## H-terminated Si(111) (one H per surface Si atom), etch step (*Si)GeH(OH)2 + HCl(g) → *SiH + GeHCl(OH)2(g) (HCl breaking the last Ge-Si back bond), supercell cross-section 1.15 nm²
r2SCAN+rVV10 results
remark: its k-points omit Γ, so the gap may be too wide
slab LUMO energy vs. vacuum after reaction, with any gas-phase product removed: -3.62 eV